GGA-PBEsol gives SmScCo4 (space group No. 216) (remark: doubtful) a volume of 13.9 Å³ per atom.

r2SCANh predicts that the H_i⁰ defect in Li5SbO5 (space group No. 12) (44-atom cell) (remark: doubtful) has a net spin magnetic moment per cell of 0.500 Bohr magnetons and a largest single-site spin moment (m_max) of 0.153 Bohr magnetons.

GGA-PBE predicts that the Cd_Ga defect in Pd5GaAs (space group No. 123) (1 in 4) (remark: doubtful: it includes the strain energy of another functional's geometry) has a ΔE_sub of 0.67 eV.

revPBE+D3(BJ) predicts that the Vac_Au⁰ defect in Au (space group No. 139) (under +1.6% of biaxial strain in the (001) plane, 27-atom cell, from the pure elements) (remark: doubtful: it includes the strain energy of another functional's geometry) has a formation energy E_f of 1.11 eV. Measurements on Au (Fm-3m) find a vacancy formation energy of 0.97 eV (mean of at least ten determinations).

WC gives In3Al3P2As4 (space group C222) a calculated VBM–CBM gap of 0.69 eV.

GGA-PBE predicts that the H_i⁰ defect in Cu2O (space group No. 224) (24-atom cell) has a calculated ε(lowest unoccupied) − ε(highest occupied) of 0.000 eV.

GGA-PBEsol predicts that the (100) surface of MgCu2SnSe4 (space group C2/m) (6.3 Å film) has a density of states within about 0.2 eV of the Fermi energy of 0.456 states/eV per atom.

r2SCAN+D3(BJ) predicts that the Vac_H⁰ defect in Mg3NH3 (space group No. 221) (56-atom cell) (remark: doubtful) has a net spin magnetic moment per cell of 1 Bohr magnetons.

optB88-vdW predicts that Cl substituting for O (next to 1 Nb and 1 Ti) in Ba2TiNbO6 (space group P4/mmm) (8.33% Cl) has a density of states within about 0.4 eV of the Fermi energy of 0.273 states/eV per atom.

GGA-PBEsol predicts that the Vac_W⁰ defect in W2Ni3Si (space group No. 194) (36-atom cell, from the pure elements) (remark: doubtful: it includes the strain energy of another functional's geometry) has a formation energy E_f of 3.29 eV.

r²SCAN predicts that CaPd2Si2 (1 0 0) (space group No. 139) (8.3 Å film) has a vacuum work function of 4.17 eV.

GGA-PBEsol predicts that Mg2VBr6 (space group No. 162) has a calculated max. energy gap near EF of 0.960 eV and a calculated ε(lowest unoccupied) − ε(highest occupied) of 0.960 eV.

r²SCAN gives the O_N defect (next to 1 Al, 4 In and 1 Sc) in Sc3AlIn2N6 (space group No. 8) (16.7% O) a calculated max. energy gap near EF of 1.648 eV and a calculated ε(lowest unoccupied) − ε(highest occupied) of 0.000 eV.

GFN1-xTB (tight binding) gives ordered AlP0.5As0.25Sb0.25 (space group No. 25) a polycrystalline shear modulus in the Voigt-Reuss-Hill approximation of 28.22 GPa, a Hill Young's modulus EH of 74.51 GPa, a maximum phonon frequency at Γ (simulation cell) of 409.2 cm⁻¹, a ν (Hill average) of 0.320, a theoretical Vickers hardness (Hv, empirical model) of 4.261 GPa and a longitudinal sound velocity vl (polycrystalline) of 5.579 km/s.

GGA-PBEsol gives the (010) surface of CuBiS2 (space group Pnma) (5.8 Å film) a mean NN distance of 2.314 angstrom, a height difference between the highest and lowest nuclei in the film of 4.076 angstrom and a closest atom–atom distance of 2.136 angstrom.

PBE+D3(BJ) predicts that a 2D form of SnMoS4 (space group No. 8) (1 layer) has a mean NN distance of 2.451 angstrom, a thickness between the outermost atoms of 3.138 angstrom, a cell length a of 3.300 angstrom and a unit-cell parameter b of 6.233 angstrom.

RPBE predicts that body-centered cubic K (1 1 1) (10.6 Å film) (remark: doubtful: it includes the strain energy of another functional's geometry) has a surface energy per unit area of 0.12 J/m^2. Measurements on K (bcc, Im-3m) find a mean surface energy of 0.149 J/m².

GGA-PBEsol predicts that a neutral Se-on-Sb antisite in NaSbSeTe (space group R3m) (28-atom cell) (remark: doubtful) has a net spin magnetic moment per cell of 0.499 Bohr magnetons and a largest single-site spin moment (m_max) of 0.108 Bohr magnetons.

HSE06@PBE gives a 2D form of ordered GaSe0.5S0.5 (space group No. 160) (4 layers) (remark: doubtful) an EA of 4.41 eV.

GGA-PBEsol gives beta-Co (1 1 1) (10.0 Å film) a mean NN distance of 2.416 angstrom, a height difference between the highest and lowest nuclei in the film of 7.945 angstrom and a closest atom–atom distance of 2.408 angstrom.

GGA-PBE predicts that CsCl-type CoAl (1 1 0) (8.0 Å film) has a surface energy per unit area of 2.30 J/m^2.

GGA-PBE predicts that the Fe_Pd⁰ defect in FeCoPd (space group No. 107) (27-atom cell) has a density of states within about 0.4 eV of the Fermi energy of 0.940 states/eV per atom, a spin polarisation of the electronic states near the Fermi level of -65.47 %, a net spin magnetic moment per cell of 46.96 Bohr magnetons and a largest single-site spin moment (m_max) of 2.874 Bohr magnetons.

r2SCAN+rVV10 gives CrN (11-20) (space group No. 187) (8.0 Å film) (remark: doubtful) a vacuum work function of 4.27 eV.

HSE predicts that the (111) surface of cubic BaF2 (space group Fm-3m) (14.5 Å film) has an E_vac − E_VBM of 8.74 eV.

LDA predicts that the Al_Ga⁰ defect in ordered In0.5Ga0.25Al0.25N (space group No. 6) (32-atom cell, from the pure elements) (remark: doubtful: it includes the strain energy of another functional's geometry) has a formation energy E_f of -1.81 eV.

r²SCAN predicts that the (010) surface of TaVO5 (space group P21/m) (3.7 Å film) has a mean NN distance of 1.761 angstrom, a height difference between the highest and lowest nuclei in the film of 2.210 angstrom and a closest atom–atom distance of 1.626 angstrom.

WC gives HfNbC2 (0 1 0) (space group No. 59) (6.9 Å film) a calculated VBM–CBM gap of 0.00 eV.

GGA-PBEsol predicts that the Vac_Ge⁰ defect (site 2 of 5) in Ge5Si7 (space group No. 8) (36-atom cell, Ge-rich) has a formation energy E_f of 3.38 eV.

GGA-PBE gives ordered Ga0.75Al0.25N (space group No. 156) a cell length a of 3.195 angstrom and a lattice constant c of 10.39 angstrom.

GGA-PBEsol predicts that the (11-20) surface of AuAg (space group R-3m) (5.8 Å film) (remark: doubtful: it includes the strain energy of another functional's geometry) has a surface energy per unit area of 1.21 J/m^2.

GGA-PBE gives ordered SrHf0.5Zr0.5O3 (space group No. 87) a cell length a of 5.799 angstrom and a lattice constant c of 8.373 angstrom.

r²SCAN predicts that orthorhombic CaCl2 (space group No. 58) has a cell length a of 6.259 angstrom, a unit-cell parameter b of 6.493 angstrom and a lattice constant c of 4.160 angstrom. Measurements on it find a = 6.24, c = 4.2 Å (on the paper's own axes).